Computed values

crystal	space group	case	method	remark	result
perovskite RbMnF3	Pm-3m	-	PBE	-	net magnetic moment μ 0.0 μB per atom
ZrSi5N8	I-4	-	PBE0@PBE	-	calculated direct band gap 5.344 eV
Mg4ZnO5	I4/m	-	PBE	without LO-TO splitting	maximum zone-center phonon frequency (no LO-TO splitting) 512 cm^-1
PbFe3SeO8	Fdd2	-	PBE+U	-	a 5.222 Å; unit cell dimension b 10.19 Å; c lattice constant 26.55 Å
PtCo2Fe	Pmm2	uniaxially strained by +1.6% along [010]	PET-OMat-S (machine-learned potential)	-	V/N 13 Å^3/atom
Co2PI	P-6m2	P = 15 GPa	PBE	-	V/N 14 Å^3/atom
ordered NbW0.5Mo0.5Se4	Imm2	(010)-plane biaxial strain: +1%	PBE+D3(BJ)	-	a 3.382 Å; unit cell dimension b 25.16 Å; c lattice constant 5.860 Å; D_calc 7.309 g/cc; average nearest-neighbour interatomic distance 2.568 Å; minimum distance from W to its nearest neighbors 2.547 Å
Pd2BaAs2	C2/m	-	PBE	-	average Pd-site bond length (4 nearest neighbors) 2.598 Å
CoV2YH6	Amm2	-	PET-OMat-S (machine-learned potential)	-	lowest q = 0 optical phonon frequency ν_opt (minus sign if imaginary) -544.5 cm^-1
TiAl	P4/mmm	on the lattice of MnAl	PET-OMat-S (machine-learned potential)	-	C44 188.2 GPa
ordered Sn0.25Ge0.25Si0.5O2	Cmm2	-	PBEsol	-	lowest q = 0 optical phonon frequency ν_opt (minus sign if imaginary) 164.6 cm^-1
YLuAl2O6	P-3m1	+2% biaxial strain in the (10-10) plane	r2SCAN	-	CBM effective mass 0.39 m0